A neutral P vacancy defect (VP) (site 2 of 4) in AlInPSb [Cm, No. 8] (32-atom supercell, elemental reference states) was studied in r2SCAN, where its defect formation energy equals 3.55 eV.
Within DD-r2SCANH, Al3Ga3P4As2 [Cm, No. 8] is found to have a calculated widest gap near the Fermi level of 2.291 eV and a calculated gap between filled and empty levels of 2.291 eV.
La5Se4S [I4/mmm, No. 139] was studied in HSE06 (remark: doubtful: it includes the strain energy of another functional's geometry), where its energy of formation equals -2.23 eV per atom.
A neutral Sc vacancy defect (VSc) (next to 12 Cu, 1 Pd and 3 Sc) in Sc-Pd-Cu compound Sc3PdCu8 [P3m1, No. 156] (calculated in a cell of 36 atoms) was studied in PBEsol, where its density of states within about 0.4 eV of the Fermi level equals 0.608 states/eV per atom.
Within HSE06+D3(BJ), a nanosheet of Zr-Ni-Bi compound ZrNiBi [Cmcm, No. 63] (1-layer) is found to have a calculated band gap of 0.00 eV.
Within HISS, the RuTl2Cl2Br4(110) surface [C2/m, No. 12] (t_film = 11.3 Å) is found to have a largest spin moment on one atom of 1.629 μB.
Within HSE06+D3, a nanosheet of gallium telluride (GaTe) [R-3m, No. 166] (N = 3 layers) is found to have an electron affinity of 3.81 eV.
Hf replacing Zr (Hf_Zr) in zirconium titanium vanadium carbide (Zr2Ti3VC6) [P4/mmm, No. 123] (sublattice concentration 1/8) was studied in r2SCAN, where its lattice constant a equals 3.156 Å, its lattice constant c equals 13.23 Å, its mean distance from the doped site to its 6 nearest neighbours equals 2.240 Å and its change in volume per atom equals -0.243 %.